We ran GGA-PBEsol on orthorhombic TaV2Ge6 (space group C222) (cell parameters taken from TaNb2Ge6) and found that its density of states within about 0.2 eV of the Fermi energy is 0.549 states/eV per atom.